RPBE//r²SCAN+rVV10 run on amorphous SiO2 with a surface OH concentration of 4.1 × 10¹⁴ cm⁻², etch step (*O)2SiF2 + MeOH(g) → (*O)SiF2(OCH3) + *OH (MeOH breaking the Si-O back bond; once the site has reacted with 1 HF), Si site, starting coordination 2 F (1.57, 1.58 Å) + 2 O (1.59, 1.61 Å), rupture of the 1.61 Å bond, lateral cell area 1.45 nm² (remark: r2SCAN+rVV10 missed its lab check on barriers; a higher saddle may lie on the way; one patch of a glass that a learned potential made; one site of one small amorphous model; the surface is metastable, as it has a lower form) finished: intrinsic activation barrier (referenced to the adsorbed reactants) = 1.70 eV, ETS (relative to separated reactants) = 1.32 eV, reverse barrier height = 1.36 eV
r²SCAN+rVV10 run on otherwise H-covered Si(001)-2×1 with rebonded SB steps, reaction GeH4(g) → GeH3* + H* (dissociative adsorption) at two neighbouring rebonded atoms at a step's foot (bare Si and bare Si), 4.73 nm² cell (remark: this method missed its lab check on barriers) finished: transition-state energy relative to the adsorbed state = 0.08 eV, TS energy vs. separated reactants = -0.07 eV, overall reaction barrier, maximum energy rise from any state to a subsequent state = 0.08 eV